DFT results

monoclinic YGaN2 [C2/m] was studied in DFT (PBEsol), where its mean electron effective mass equals 0.42 electron masses.
Within HSE06+D3, triclinic H2InCl5 [P1] is found to have a mean electron effective mass of 0.80 electron masses.
monoclinic ordered LaTa0.5Nb0.5O4 [C2] (under biaxial strain of +0.8% in the (100) plane) was studied in SCAN, where its mean electron effective mass equals 2.66 electron masses.
tetragonal Ba3Sc2Cu2O5S2 [I4/mmm] (under biaxial strain of +1% in the (110) plane) was studied in DFT (PBEsol), where its mean electron effective mass equals 0.46 electron masses.
rhombohedral NaYIn2I6 [R3] was studied in AK13 (remark: doubtful), where its mean electron effective mass equals 2.90 electron masses.
tetragonal Ba4BiTe2I [I4/mmm] was studied in HSE06 hybrid DFT (remark: doubtful), where its mean electron effective mass equals 0.34 electron masses.
Si2H6Zn [P21/c] was studied in DFT-LDA, where its mean electron effective mass equals 0.45 electron masses.
CsAg2TlSe2 [P-3m1] was studied in GAM, where its mean electron effective mass equals 0.06 electron masses.
monoclinic ordered GaSe0.75S0.25 [Cm] was studied in PBEsol+D3(BJ), where its mean electron effective mass equals 0.14 electron masses.
Within vdW-DF2, monoclinic Ba2Y2O5 [C2/m] is found to have a mean electron effective mass of 0.73 electron masses.
Within r2SCAN meta-GGA, tetragonal CuPS3 [P4_2/mnm] (4 GPa) is found to have a mean electron effective mass of 1.76 electron masses.
Within DFT-LDA, trigonal MgCd3Zn2S6 [P3m1] (under biaxial strain of -1% in the (11-20) plane) is found to have a mean electron effective mass of 0.16 electron masses.
Within rVV10, monoclinic C8H2F4O4 [C2/m] (4.5 GPa) (remark: doubtful) is found to have a mean electron effective mass of 2.99 electron masses.
orthorhombic PSF3 [Pmn2_1] (6 GPa) was studied in vdW-DF-cx, where its mean electron effective mass equals 1.19 electron masses.
Within DFT (PBEsol), In2Ge2O7 [Fd-3m] (-1.5% biaxial strain in the (111) plane) is found to have a mean electron effective mass of 0.20 electron masses.
triclinic C10H8Br2Cl2As2Pt [P-1] was studied in rVV10, where its mean electron effective mass equals 0.78 electron masses.
Mg2C3 [Pnnm] (+2% biaxial strain in the (001) plane, other dimensions held) was studied in HSE06 hybrid DFT, where its mean electron effective mass equals 0.44 electron masses.
Within r2SCAN meta-GGA, CsRbNaAs [P63mc] is found to have a mean electron effective mass of 0.16 electron masses.
triclinic ordered Cd0.25Hg0.5Zn0.25S [P1] was studied in optB88-vdW, where its mean electron effective mass equals 0.05 electron masses.
Within revTPSS, rhombohedral AlCuS2 [R-3m] is found to have a mean electron effective mass of 0.39 electron masses. As measured, AlCuS2 (I-42d) has an electron mass of 0.12 m_e (single crystal, exciton reflectivity analysis).
trigonal ordered Ba1.5Sr0.5PbO3 [P-3m1] was studied in EV93, where its mean electron effective mass equals 0.61 electron masses.
monoclinic C6H8N2O2 [P2_1/c] (8 GPa) was studied in HSE06+D3(BJ), where its mean electron effective mass equals 1.92 electron masses.
triclinic C10H5ClO3 [P-1] (6 GPa) was studied in r2SCAN+D3(BJ)-ATM, where its mean electron effective mass equals 2.44 electron masses.
Within DFT (PBEsol), tetragonal ordered Ba0.25Sr0.75ZrO3 [P-42m] (under biaxial strain of +1% in the (001) plane) is found to have a mean electron effective mass of 0.66 electron masses.
Within MGGAC, Th3P4-type Hf3N4 (under uniaxial strain of +1.2% in the [111] direction) is found to have a mean electron effective mass of 0.41 electron masses.
CFN [Imm2] (at 1 GPa) was studied in DFT-LDA, where its mean electron effective mass equals 0.84 electron masses.
monoclinic ordered ZnSiP1.5Sb0.5 [C2] (lattice fixed to that of Zn2Si2As3Sb) was studied in DFT (PBEsol), where its mean electron effective mass equals 0.13 electron masses.
trigonal Lu3Cu3SeS5 [P31m] (shear strain of +4.5% between the [1-100] and [11-20] directions) was studied in r2SCAN+D4 (remark: doubtful), where its mean electron effective mass equals 0.66 electron masses.
monoclinic ordered AlGaS2.5Se0.5 [C2] (under biaxial strain of -0.75% in the (001) plane) was studied in r2SCAN meta-GGA, where its mean electron effective mass equals 0.46 electron masses.
Within r2SCAN+D3(BJ), zinc-blende PbTe is found to have a mean electron effective mass of 0.47 electron masses. As measured, PbTe (halite, Fm-3m) has an electron mass of 0.21 m_e (density-of-states).
Ca4MgTe5 [R-3m] (at 6 GPa) was studied in r2SCAN meta-GGA, where its mean electron effective mass equals 0.34 electron masses.
Within r2SCAN meta-GGA, monoclinic KNaZn3O4 [Cm] (under biaxial strain of +1.5% in the (001) plane) is found to have a mean electron effective mass of 0.29 electron masses.